1. reaction HfCpCl3* + SiH3* → HfCpCl2* + SiH3Cl* on Si-terminated HfSi(210) (axes b < c < a): RPBE//rev-vdW-DF2 activation barrier from the separately adsorbed reactants 0.92 eV
2. the reaction CCHCHCHCC* + O* → CCCHCHCC* + OH* on Ir(100): rev-vdW-DF2 (remark: this method missed its lab check) activation barrier from the separately adsorbed reactants 1.63 eV